First-principles data

According to r2SCAN+SOC, Ge substituting for As in Al2PAs (P-6m2) (1 in 9) (remark: doubtful: it includes the strain energy of another functional's geometry) has a ΔE_sub of 1.4 eV.